vacancy-compensated Sc-doped Pca2₁ HfO₂, Sc on 12.5% of cation sites and vacancies on 3.12% of O sites, ε_biax = 0%, (001) film, one Hf₂₈Sc₄O₆₂ SQS, monodomain, axes: 1 long, 3 along P (P = 0 in fluorite)
functional: PBEsol
remark: not checked against measurements
e33: -0.87 C/m²
e31: -0.74 C/m²
e32: -0.96 C/m²
e15: -0.04 C/m²
e24: 0.61 C/m²

Si₂H₆* → 2 SiH₃* on F-precovered Mo(110) (7.1 F/nm²), lateral cell area: 1.12 nm²
functional: optB88-vdW//rev-vdW-DF2
remark: the same calculation in rev-vdW-DF2 missed its lab check on clean surfaces' barriers; the layer rearranges into a higher form than its reference, and a lower one may exist; no saddle, and the path may rise further
maximum energy along the proposed reaction path, relative to the gas-phase reactant: -2.85 eV